Simulation summary

When a free-standing (110) film of 9 cation layers cut from rock salt (Fm-3m) GaN (bare) is calculated with r²SCAN on r²SCAN+rVV10 geometries (remark: not checked against measurements), the relative energy of the parent bulk structure with respect to wurtzite (P63mc) is 929.5 meV per cation.